Calculated properties

formula & symmetry & functional & remark & energy relative to the Cc order [meV/atom] \\
\hline
ordered NbAs0.5P0.5 & Pc & r2SCAN+rVV10 & doubtful: it includes the strain energy of another functional's geometry & 12.39 \\
ordered Mg0.25Zn0.75O & Pm & PET-OMat-S+D3(BJ) (machine-learned potential) & - & -0.094 \\